Calculated properties

We ran r2SCAN meta-GGA on BaPbS2 in Pm and found that its ⟨d_NN⟩ (Pb site, 3-fold coordination) is 2.814 Å.